Simulation summary

zincblende InP, +0.75% (001) biaxial strain by vdW-DF-C09 → conduction-band effective mass 0.04 m0 [experiment: unstrained InP (zincblende, F-43m): electron mass 0.08 m_e (298 K)]